Simulation summary

DFT (r2SCAN) predicts that a Co6NiCuB4(101) slab (Pm) has a surface energy of 2.67 J/m2. DFT (r2SCAN) predicts that a TlPbZrTaO6(110) slab (Aem2) has a surface energy of 0.97 J/m2. r2SCAN+rVV10 predicts that a ScPtAl(021) slab (Cmcm) has a surface energy of 1.80 J/m2. r2SCAN+rVV10 gives an Ag2HgGeTe4(101) slab (I-4) a surface energy of 0.34 J/m2. r2SCAN+rVV10 gives the (201) surface of NO2F (nitryl fluoride) (Cc) a surface energy of 0.16 J/m2. r2SCAN+U predicts that the (110) surface of NiNb2O6 (nickel niobate) (P4_2/mnm) has a surface energy of 1.04 J/m2. DFT (r2SCAN) gives an ordered K0.25Na2.75AlF6(01-12) slab (R3) a surface energy of 0.55 J/m2. r2SCAN+rVV10 predicts that a KNa3InGa3BiSb15(10-1) slab (Pm) (remark: may be polar) has a surface energy of 0.57 J/m2. DFT (r2SCAN) gives a Heusler LiPd2Ga(221) slab a surface energy of 1.21 J/m2. DFT (r2SCAN) predicts that the (110) surface of CsMgBr3 (cesium magnesium bromide) (Pm-3m) has a surface energy of 0.24 J/m2. DFT (r2SCAN) gives a TmNb3O6(11-22) slab (P6_322) (remark: may be polar) a surface energy of 1.98 J/m2. DFT (PBEsol) gives a ScTiOs2(211) slab (Fm-3m) a surface energy of 2.85 J/m2. DFT (r2SCAN) predicts that the (112) surface of CaTa3ON5 (P1) has a surface energy of 1.39 J/m2. DFT (r2SCAN) predicts that the (10-1) surface of Ag2Ge2Sb2Se5S (P21) (remark: perhaps lowered by a distortion) has a surface energy of 0.23 J/m2. r2SCAN+rVV10 predicts that a Rb2SnCl2F2(021) slab (Pnma) has a surface energy of 0.20 J/m2. DFT (r2SCAN) gives the (10-14) surface of ZnWN2 (R3m) a surface energy of 2.23 J/m2. DFT (r2SCAN) gives a RhIrTeO6(101) slab (P4_2nm) a surface energy of 1.20 J/m2. DFT (r2SCAN) predicts that a Cs2TiMo3O12(100) slab (P1) has a surface energy of 0.13 J/m2. r2SCAN+rVV10 predicts that the (01-12) surface of CClF3 (chlorotrifluoromethane) (R3m) has a surface energy of 0.09 J/m2. DFT (r2SCAN) predicts that a Cs4BaP(102) slab (P4/nmm) has a surface energy of 0.12 J/m2. DFT (r2SCAN) gives a La2MgO4(111) slab (Cmce) a surface energy of 1.05 J/m2. r2SCAN+rVV10 predicts that a K3BaCoHf4O12(11-20) slab (P3m1) has a surface energy of 1.26 J/m2. r2SCAN+rVV10 gives an ordered Cs2Cd0.5Zn0.5Sn(100) slab (P4_2/m) a surface energy of 0.32 J/m2. r2SCAN+rVV10 predicts that a LaY2C4(112) slab (C2/m) has a surface energy of 0.92 J/m2. DFT (r2SCAN) predicts that a TiCoB(11-21) slab (P-62m) (no spin) has a surface energy of 2.93 J/m2. DFT (r2SCAN) predicts that a Cs6ZnTl6Ge6(4-1-32) slab (R-3) (remark: perhaps lowered by a distortion) has a surface energy of 0.21 J/m2. DFT (r2SCAN) gives a TiCr2SiB4(001) slab (Pmmm) a surface energy of 1.86 J/m2. DFT (r2SCAN) gives the (120) surface of TeO2 (tellurium dioxide) (Fdd2) a surface energy of 0.50 J/m2. DFT (r2SCAN) gives a Zn3Ta2N3(01-12) slab (R-3m) a surface energy of 1.33 J/m2. r2SCAN+rVV10 predicts that the (0001) surface of BiInO3 (bismuth indate) (R3c) (remark: may be polar) has a surface energy of 1.31 J/m2. DFT (r2SCAN) predicts that a WBe2(311) slab (Fd-3m) has a surface energy of 3.68 J/m2. DFT (r2SCAN) predicts that an Y3NiRh2(230) slab (Pnma) (no spin) has a surface energy of 1.20 J/m2.